* NaBaLaBr6 [P3, trigonal], (0001) biaxial strain, ε = -1%: r2SCAN meta-GGA calculated band gap 3.58 eV
* Pb4S3Te [C2/m], +1.5% uniaxial strain along [100], other dimensions held: r2SCAN meta-GGA calculated band gap 0.80 eV